Calculated properties

With r²SCAN, we obtain for MgNi6Ga6 [Immm] a magnetic polarization J of 0.043 T and a degree of spin polarisation at the Fermi energy of 20 %. Calculations on Ir$_3$PtCu$_2$B$_3$ [Amm2, no. 38] with r²SCAN yield a B 2p orbital occupancy per atom of 2.5 and a centre of gravity of the occupied B 2p states with respect to the Fermi energy of -5.50 eV.